Calculations on trigonal GaAlBAs3 (#156) (-0.8% biaxial strain in the (0001) plane) with GGA-PBE yield an energy relative to the unstrained cell of 1.337 meV/atom and a mean in-plane stress, positive in tension of -1.333 GPa.

Calculations on zinc-blende SiGe (+1.2% biaxial strain in the (110) plane) with GFN1-xTB (tight binding) yield an energy relative to the unstrained cell of 3.022 meV/atom and a mean in-plane stress, positive in tension of 1.713 GPa.

Calculations on orthorhombic ZrV4N5 (#71) (+2.4% uniaxial strain along [100]) with GGA-PBEsol (remark: doubtful) yield an energy relative to the unstrained cell of 6.178 meV/atom.

Calculations on monoclinic Co3Pd4Ni3 (#8) (-1.6% uniaxial strain along [100]) with PET-OMat-S (machine-learned potential) yield an energy relative to the unstrained cell of 1.079 meV/atom and a uniaxial stress, positive in tension of -1.605 GPa.

Calculations on orthorhombic KCO2 (#55) (+4.5% shear strain between [010] and [001]) with revPBE yield an energy relative to the unstrained cell of 0.188 meV/atom and a shear stress of 0.088 GPa.

With MACE-MPA-0 (machine-learned potential), we obtain for tetragonal Pb2SeTe (#99) (+0.5% uniaxial strain along [001]) an energy relative to the unstrained cell of 0.146 meV/atom and a uniaxial stress, positive in tension of 0.281 GPa.

With GGA-PBE, we obtain for orthorhombic NiAuSn8 (#21) (+2% biaxial strain in the (001) plane) (remark: doubtful) an energy relative to the unstrained cell of 6.058 meV/atom.

Calculations on orthorhombic PbTiO3 (#38) (+1% biaxial strain in the (001) plane) with MACE-MPA-0 (machine-learned potential) yield an energy relative to the unstrained cell of 2.330 meV/atom and a mean in-plane stress, positive in tension of 2.808 GPa.

Calculations on rhombohedral BaTiO3 (+4.5% biaxial strain in the (0001) plane) with rigid-ion Morse (force field) (remark: doubtful) yield an energy relative to the unstrained cell of 54.55 meV/atom and a mean in-plane stress, positive in tension of 13.95 GPa.

Calculations on tetragonal BaSrHf2O6 (#123) (+2% uniaxial strain along [010]) with PBE+D3(BJ)-ATM yield an energy relative to the unstrained cell of 4.157 meV/atom and a uniaxial stress, positive in tension of 4.628 GPa.

With LDA, we obtain for trigonal Se (#154) (+6.75% shear strain between [1-100] and [0001]) an energy relative to the unstrained cell of 13.87 meV/atom and a shear stress of 2.656 GPa.

Calculations on hexagonal WMoN2 (#194) (+3% uniaxial strain along [1-100]) with GGA-PBEsol (remark: doubtful) yield an energy relative to the unstrained cell of 13.05 meV/atom.

With MACE-MPA-0 (machine-learned potential), we obtain for trigonal Cu2InGaO4 (#164) (+1.2% biaxial strain in the (0001) plane) an energy relative to the unstrained cell of 2.483 meV/atom and a mean in-plane stress, positive in tension of 2.524 GPa.

With GGA-PBEsol, we obtain for monoclinic MgCd3Te4 (#8) (-1.2% biaxial strain in the (010) plane) an energy relative to the unstrained cell of 1.919 meV/atom and a mean in-plane stress, positive in tension of -0.686 GPa.

Calculations on Y2GeSiO7 (Cm) (-1.5% biaxial strain in the (010) plane) with MACE-MPA-0 (machine-learned potential) yield an energy relative to the unstrained cell of 3.790 meV/atom and a mean in-plane stress, positive in tension of -2.897 GPa.

Calculations on Pt3Fe (P4/mmm) (+3.6% biaxial strain in the (001) plane, other dimensions held) with MEAM (force field) yield an energy relative to the unstrained cell of 56.18 meV/atom and a mean in-plane stress, positive in tension of 15.92 GPa.